DFT results

AgPb (space group P4/mmm), 1 + 1 superlattice by SCAN => calculated bandgap energy 0.00 eV
Ta₂Nb₂C₂TeS (space group Pmm2), 3/3 SL by PBEsol (remark: doubtful: the average over energy may be far from the value at the Fermi level itself, and can even change the other way) => electronic density of states near the Fermi level (within about 0.4 eV) 0.283 states/eV per atom
Pd₂BiSn (space group P6̄m2) by WC => calculated bandgap energy 0.00 eV
MoGeSi (space group I4mm) by PBE => cell volume per atom 14.5 Å³/atom
CoMn (space group P6̄m2) by PBEsol => electronic density of states near the Fermi level (within about 0.4 eV) 1.325 states/eV per atom
PdPtGeSi (space group Pmc2₁), 1/1 SL by PBEsol => electronic density of states near the Fermi level (within about 0.4 eV) 0.261 states/eV per atom
HfSTe, sheet, double layer, interlayer rotation 180°, Te–Te eclipsed across the interface by rSCAN => electronic density of states near the Fermi level (within about 0.2 eV) 0.155 states/eV per atom
LiBiTe₂ (space group I4₁/amd) by PBEsol => cell volume per atom 29.0 Å³/atom
rutile vanadium dioxide by PBEsol => formation energy from the elements -2.47 eV/atom [experiment: formation enthalpy = -713 kJ/mol, or -2.46 eV/atom (tetragonal)]
Ni2GeSi (space group Pmc21) by WC => formation energy from the elements -0.42 eV/atom
Fe₄NiPtB₆ (space group Amm2), 1/1 SL by r²SCAN (remark: doubtful: the average over energy may be far from the value at the Fermi level itself, and can even change the other way) => electronic density of states near the Fermi level (within about 0.4 eV) 0.475 states/eV per atom, spin polarization near EF -28.61 %
InGaS₂, sheet, bilayer, parallel stacking, S above a hollow site by PBE+D3(BJ) => interlayer binding energy Eb of the two sheets 0.288 J/m2
thallium(I) oxide, sheet, 2L, θ = 180°, Tl aligned over a deeper Tl atom by HSE06@PBE => E_vac − E_VBM 5.24 eV
Hf₄CN (space group I4̄m2) by MACE-MPA-0 (machine-learned potential) => bulk modulus 170 GPa
MoWGe₂Si₂ (space group Amm2), 1/1 SL by MACE-MPA-0 (machine-learned potential) => formation energy from the elements -0.22 eV/atom
CdHgSe₂ (space group P3m1), 3/3 SL by Stillinger-Weber (force field) => cell volume per atom 27.9 Å³/atom
Sc₂InN₃ (space group P3m1) by PBE => cell volume per atom 15.2 Å³/atom
BaPbHfSnO₆ (space group P4mm), 1/1 SL by SCAN (remark: doubtful: it includes the strain energy of another functional's geometry) => formation energy from the elements -2.66 eV/atom
CuAu-ordered AlGaN₂ (space group P4̄m2), 1/1 SL by GW (G₀W₀@PBE) => calculated bandgap energy 4.33 eV
MgSn2I6 (space group P-31m) by LDA => electron effective mass 0.27 m0
WSSe, sheet, bilayer, 180° twist, S on top of Se by vdW-DF-cx (remark: doubtful) => E_vac − E_CBM 3.39 eV
Zn₂TeS (space group Cm) by LDA => cell volume per atom 22.8 Å³/atom
TaNbRe₂ (space group C2/m) by LAK => electronic density of states near the Fermi level (within about 0.4 eV) 0.484 states/eV per atom
SnSeTe, sheet, two layers, turned 180°, Te over Te by LDA (remark: doubtful) => electron work function 5.59 eV